{"formula": "a-InGaZnO (In:Ga:Zn = 3:1:1)", "case": "In atom (bonded to 6 O at 2.11 to 2.25 Å), defect-free, melt-quenched sample 8", "xc": "r2SCAN with semicore states", "remark": "such values missed their lab check, which had only other elements; a learned potential made the glass", "quadrupole coupling C_Q of ¹¹⁵In [MHz]": -131}
{"formula": "a-InGaZnO (In:Ga:Zn = 2:3:1)", "case": "In atom (bonded to 5 O; to 6 O without the defect; 2.49 Å from the defect) at an O vacancy (charge 0; the missing O was bonded to 2 In and 1 Ga; nearest metals Ga at 1.5 Å, In at 2.4 Å, In at 2.5 Å, Zn at 2.9 Å and Ga at 2.9 Å)", "xc": "LAK on r2SCAN geometries", "remark": "such values missed their lab check, which had only other elements; a learned potential made the glass", "quadrupole coupling C_Q of ¹¹⁵In [MHz]": 143}
{"formula": "indium zinc oxide (amorphous, 2 In per 1 Zn)", "case": "In atom (bonded to 5 O; to 6 O without the defect; 2.75 Å from the defect) at an O vacancy holding two H (charge 0; as two H on metals; the missing O was bonded to 4 In; nearest metals In at 2.1 Å, In at 2.3 Å, In at 2.4 Å, In at 2.8 Å and Zn at 3.7 Å)", "xc": "LAK on r2SCAN geometries", "remark": "such values missed their lab check, which had only other elements; a learned potential made the glass", "quadrupole coupling C_Q of ¹¹⁵In [MHz]": -120}
{"formula": "a-InGaZnO (In:Ga:Zn = 3:2:1)", "case": "In atom (bonded to 5 O; 2.93 Å from the defect) at interstitial H (charge -1; as a hydroxyl; nearest metals Ga at 2.5 Å, In at 2.7 Å, In at 2.9 Å, In at 2.9 Å and In at 3.0 Å)", "xc": "DFT (r2SCAN)", "remark": "such values missed their lab check, which had only other elements; a learned potential made the glass; it may ionize in a larger cell; metals trap two of the electrons, and in HSE06 such forms are almost never as stable as charge +1; includes a lasting rearrangement of the glass", "quadrupole coupling C_Q of ¹¹⁵In [MHz]": -62, "field-gradient asymmetry η": 0.23}
{"formula": "amorphous In2O3", "case": "In atom (bonded to 6 O; 3.31 Å from the defect) at interstitial H (charge -1; as a hydroxyl; nearest metals In at 2.5 Å, In at 2.6 Å, In at 2.8 Å, In at 2.9 Å and In at 3.3 Å)", "xc": "HSE06 on r2SCAN geometries", "remark": "such values missed their lab check, which had only other elements; a learned potential made the glass; it may ionize in a larger cell; metals trap two of the electrons, and in HSE06 such forms are almost never as stable as charge +1; the sign means little, as η is near 1", "quadrupole coupling C_Q of ¹¹⁵In [MHz]": 217}
{"formula": "indium gallium oxide (amorphous, 1 In per 5 Ga)", "case": "In atom (bonded to 5 O at 2.01 to 2.23 Å), defect-free, melt-quenched sample 5", "xc": "LAK on r2SCAN geometries", "remark": "such values missed their lab check, which had only other elements; a learned potential made the glass", "quadrupole coupling C_Q of ¹¹⁵In [MHz]": -270}
{"formula": "amorphous In-Ga oxide (In:Ga = 2:1)", "case": "In atom (bonded to 6 O; to 7 O without the defect; 2.51 Å from the defect) at an O vacancy (charge +2; the missing O was bonded to 4 In; nearest metals In at 1.8 Å, In at 2.3 Å, In at 2.5 Å, In at 2.8 Å and Ga at 3.5 Å)", "xc": "DFT (r2SCAN)", "remark": "such values missed their lab check, which had only other elements; a learned potential made the glass; includes a lasting rearrangement of the glass", "quadrupole coupling C_Q of ¹¹⁵In [MHz]": 152, "field-gradient asymmetry η": 0.24}
{"formula": "indium zinc oxide (amorphous, 1 In per 1 Zn)", "case": "In atom (bonded to 5 O at 2.08 to 2.25 Å), defect-free, melt-quenched sample 5", "xc": "LAK on r2SCAN geometries", "remark": "such values missed their lab check, which had only other elements; a learned potential made the glass", "quadrupole coupling C_Q of ¹¹⁵In [MHz]": -245}
{"formula": "indium gallium oxide (amorphous, 1 In per 1 Ga)", "case": "In atom (bonded to 3 O and 1 H; to 5 O without the defect; 1.85 Å from the defect) at an O vacancy holding one H (charge -1; as H on metal; the missing O was bonded to 1 In and 2 Ga; nearest metals Ga at 1.7 Å, In at 2.0 Å, Ga at 3.0 Å, Ga at 3.5 Å and Ga at 3.5 Å)", "xc": "DFT (r2SCAN)", "remark": "such values missed their lab check, which had only other elements; a learned potential made the glass; it may ionize in a larger cell; metals trap two of the electrons, and in HSE06 such forms are almost never as stable as charge +1; includes a lasting rearrangement of the glass", "quadrupole coupling C_Q of ¹¹⁵In [MHz]": -205, "field-gradient asymmetry η": 0.88}
{"formula": "amorphous In-Ga-Zn oxide (In:Ga:Zn = 1:2:1)", "case": "In atom (bonded to 5 O at 2.05 to 2.28 Å), defect-free, quenched sample 5", "xc": "r2SCAN with semicore states", "remark": "such values missed their lab check, which had only other elements; a learned potential made the glass", "quadrupole coupling C_Q of ¹¹⁵In [MHz]": 109}
{"formula": "amorphous In-Ga-Zn oxide (In:Ga:Zn = 10:1:1)", "case": "In atom (bonded to 5 O; 3.65 Å from the defect) at an O vacancy with one H 3.3 Å away (charge -1; as H on metal; the missing O was bonded to 2 Ga and 1 Zn; the metals nearest to the vacant site are Ga at 1.6 Å, In at 2.0 Å, Ga at 2.2 Å, Zn at 3.3 Å and In at 3.7 Å)", "xc": "LAK on r2SCAN geometries", "remark": "such values missed their lab check, which had only other elements; a learned potential made the glass; it may ionize in a larger cell; metals trap two of the electrons, and in HSE06 such forms are almost never as stable as charge +1; includes a lasting rearrangement of the glass", "quadrupole coupling C_Q of ¹¹⁵In [MHz]": 296}
{"formula": "indium gallium oxide (amorphous, 3 In per 1 Ga)", "case": "In atom (neighbours O at 2.08, 2.09, 2.11, 2.19 and 2.26 Å; nearest metal In at 3.16 Å; 2.41 Å from the defect) at interstitial H (charge +1; as a hydroxyl; nearest metals In at 2.4 Å, In at 2.4 Å, In at 2.8 Å, In at 2.9 Å and In at 2.9 Å)", "xc": "LAK on r2SCAN geometries", "remark": "such values missed their lab check, which had only other elements; a learned potential made the glass", "quadrupole coupling C_Q of ¹¹⁵In [MHz]": -214, "field-gradient asymmetry η": 0.49}
{"formula": "amorphous In-Zn oxide (In:Zn = 1:2)", "case": "In atom (bonded to 5 O; 3.69 Å from the defect) at interstitial H (charge -1; as a hydroxyl; nearest metals In at 2.5 Å, In at 2.6 Å, In at 2.8 Å, In at 2.9 Å and In at 3.3 Å)", "xc": "HSE06 on r2SCAN geometries", "remark": "such values missed their lab check, which had only other elements; a learned potential made the glass; metals trap two of the electrons, and in HSE06 such forms are almost never as stable as charge +1; includes a lasting rearrangement of the glass", "quadrupole coupling C_Q of ¹¹⁵In [MHz]": -174}
{"formula": "a-InGaZnO (In:Ga:Zn = 1:3:6)", "case": "In atom (bonded to 6 O; 3.97 Å from the defect) at an O vacancy (charge +2; the missing O was bonded to 2 Ga and 1 Zn; nearest metals Ga at 2.0 Å, Zn at 2.5 Å, Zn at 3.1 Å, Ga at 3.2 Å and Zn at 3.4 Å)", "xc": "DFT (r2SCAN)", "remark": "such values missed their lab check, which had only other elements; a learned potential made the glass; includes a lasting rearrangement of the glass", "quadrupole coupling C_Q of ¹¹⁵In [MHz]": 155, "field-gradient asymmetry η": 0.32}
{"formula": "a-InGaZnO (In:Ga:Zn = 5:1:6)", "case": "In atom (neighbours O at 2.05, 2.08, 2.12, 2.18 and 2.21 Å; nearest metal In at 3.03 Å; 2.67 Å from the defect) at interstitial H (charge +1; as a hydroxyl; nearest metals In at 2.6 Å, In at 2.7 Å, In at 2.7 Å, Zn at 2.9 Å and Ga at 2.9 Å)", "xc": "LAK on r2SCAN geometries", "remark": "such values missed their lab check, which had only other elements; a learned potential made the glass; includes a lasting rearrangement of the glass", "quadrupole coupling C_Q of ¹¹⁵In [MHz]": -249, "field-gradient asymmetry η": 0.36}
{"formula": "amorphous In-Zn oxide (In:Zn = 5:1)", "case": "In atom (bonded to 4 O; 3.95 Å from the defect) at interstitial H (charge -1; as H on metal; nearest metals In at 1.8 Å, In at 2.3 Å, In at 2.4 Å, In at 3.6 Å and In at 3.7 Å)", "xc": "LAK on r2SCAN geometries", "remark": "such values missed their lab check, which had only other elements; a learned potential made the glass; usually not the lowest form at this charge; includes a lasting rearrangement of the glass", "quadrupole coupling C_Q of ¹¹⁵In [MHz]": 235}
{"formula": "amorphous In-Ga-Zn oxide (In:Ga:Zn = 2:1:3)", "case": "In atom (bonded to 6 O; 3.81 Å from the defect) at an O vacancy (charge +2; the missing O was bonded to 3 In and 1 Zn; nearest metals In at 2.2 Å, Zn at 2.4 Å, In at 2.4 Å, In at 2.5 Å and Zn at 2.8 Å)", "xc": "HSE06 on r2SCAN geometries", "remark": "such values missed their lab check, which had only other elements; a learned potential made the glass", "quadrupole coupling C_Q of ¹¹⁵In [MHz]": -114}
{"formula": "a-InGaZnO (In:Ga:Zn = 2:1:2)", "case": "In atom (with a share of the trapped electrons; neighbours O at 2.07, 2.22, 2.27 and 2.46 Å; nearest metal In at 2.87 Å; 2.97 Å from the defect) at interstitial H (charge -1; as a hydroxyl; nearest metals Zn at 2.5 Å, In at 2.8 Å, In at 3.0 Å, In at 3.1 Å and Zn at 3.2 Å)", "xc": "DFT (r2SCAN)", "remark": "such values missed their lab check, which had only other elements; a learned potential made the glass; metals trap two of the electrons, and in HSE06 such forms are almost never as stable as charge +1", "quadrupole coupling C_Q of ¹¹⁵In [MHz]": -320, "field-gradient asymmetry η": 0.18}
{"formula": "indium gallium oxide (amorphous, 1 In per 2 Ga)", "case": "In atom (bonded to 6 O; 3.80 Å from the defect) at an O vacancy holding one H (charge +1; as H on metal; the missing O was bonded to 3 Ga; nearest metals Ga at 1.6 Å, Ga at 2.8 Å, Ga at 2.9 Å, In at 3.1 Å and Ga at 3.5 Å)", "xc": "HSE06 on r2SCAN geometries", "remark": "such values missed their lab check, which had only other elements; a learned potential made the glass; the sign means little, as η is near 1", "quadrupole coupling C_Q of ¹¹⁵In [MHz]": -156}
{"formula": "a-InGaZnO (In:Ga:Zn = 2:1:1)", "case": "In atom (bonded to 5 O; 3.38 Å from the defect) at two interstitial H from a split H2 (charge 0; as one H on metal and a hydroxyl; the metals nearest to either H are In at 1.7 Å, Zn at 2.5 Å, Ga at 2.6 Å, In at 2.6 Å and Ga at 3.0 Å)", "xc": "LAK on r2SCAN geometries", "remark": "such values missed their lab check, which had only other elements; a learned potential made the glass; the structure isn't a minimum in HSE06", "quadrupole coupling C_Q of ¹¹⁵In [MHz]": -500}